CsCuSe (#63), neutral cesium interstitial, 36-atom cell, from the pure elements | r2SCAN meta-GGA | E_f: 1.01 eV
Sc3IrO6 (R-3), neutral Ir vacancy (site 1 of 2), 40-atom cell, from the pure elements | DFT (PBEsol) (remark: doubtful: two programs disagree under PBEsol) | E_f: 1.32 eV
Al3HfIr4 (#123), neutral missing hafnium atom, 32-atom cell, from the pure elements | r2SCAN+SOC (remark: doubtful: it includes the strain energy of another functional's geometry) | E_f: 3.75 eV
In2LaPd9 (#123), neutral missing palladium atom (site 1 of 4), 24-atom cell, from the pure elements | r2SCAN meta-GGA | E_f: 1.16 eV